Computed values

We ran DFT-r2SCAN on Lu3Si5/ZnS(001) and found that its energy per unit interface area is -1.01 J/m². When Ni2Si on Ga2AsP(001) is calculated with DFT-r2SCAN, the energy per unit interface area is 1.46 J/m². We ran DFT-r2SCAN on Cd/CdTe(110) and found that its energy per unit interface area is 0.536 J/m². When Tl on Si(001) is calculated with DFT-r2SCAN, the energy per unit interface area is 0.921 J/m². When AuAl2/InAlAs2(110) is calculated with DFT-r2SCAN, the energy per unit interface area is 0.762 J/m². We ran DFT-r2SCAN on Hf5Ge3 on Si(001) and found that its energy per unit interface area is 0.656 J/m². When Eu on AlSb(001) is calculated with DFT-r2SCAN, the energy per unit interface area is -2.34 J/m². When Pt/Ge(110) is calculated with DFT-r2SCAN, the energy per unit interface area is -2.14 J/m². We ran DFT-r2SCAN on TaGe2/GaSb(110) and found that its energy per unit interface area is 1.11 J/m². We ran DFT-r2SCAN on PdIn on ZnS(001) and found that its energy per unit interface area is 0.817 J/m². We ran DFT-r2SCAN on ScSi on CdZnTe2(001) and found that its energy per unit interface area is 0.143 J/m². We ran DFT-r2SCAN on ZrN on BeTe(110) and found that its energy per unit interface area is 1.43 J/m². When TiSi2/Si(111) is calculated with DFT-r2SCAN, the energy per unit interface area is 1.34 J/m². When CoSi2/GaAs(110) is calculated with DFT-r2SCAN, the energy per unit interface area is 1.46 J/m². We ran DFT-r2SCAN on Ir/CdTe(110) and found that its energy per unit interface area is 1.54 J/m². We ran DFT-r2SCAN on Ni/SiGe(001) and found that its energy per unit interface area is -0.876 J/m². When Ag/BeTe(001) is calculated with DFT-r2SCAN, the energy per unit interface area is 0.752 J/m². When ZrSi2/Ge(110) is calculated with DFT-r2SCAN, the energy per unit interface area is 0.566 J/m². When ZrSi2/SiGe(001) is calculated with DFT-r2SCAN, the energy per unit interface area is 0.847 J/m². We ran DFT-r2SCAN on ScGe/Si(110) and found that its energy per unit interface area is 0.403 J/m². We ran DFT-r2SCAN on Mo/Si(001) and found that its energy per unit interface area is 0.949 J/m². We ran DFT-r2SCAN on Pd on GaAs(110) and found that its energy per unit interface area is -1.61 J/m². When TiN/ZnSe(001) is calculated with DFT-r2SCAN, the energy per unit interface area is 1.23 J/m². When MoSi2/Si(110) is calculated with DFT-r2SCAN, the energy per unit interface area is 1.75 J/m². We ran DFT-r2SCAN on Ta5Si3/SiGe(001) and found that its energy per unit interface area is 1.47 J/m². We ran DFT-r2SCAN on Cr/AlAs(110) and found that its energy per unit interface area is 1.83 J/m². When Y/SiGe(110) is calculated with DFT-r2SCAN, the energy per unit interface area is -2.41 J/m². When Tm on InAs(001) is calculated with DFT-r2SCAN, the energy per unit interface area is -2.86 J/m². When Nb3Ge/Ge(110) is calculated with DFT-r2SCAN, the energy per unit interface area is 0.671 J/m². When Cd/CdZnTe2(001) is calculated with DFT-r2SCAN, the energy per unit interface area is 0.445 J/m². When IrO2 on InAlP2(110) is calculated with DFT-r2SCAN, the energy per unit interface area is -4.42 J/m². When Pb on ZnSe(001) is calculated with DFT-r2SCAN, the energy per unit interface area is 0.332 J/m².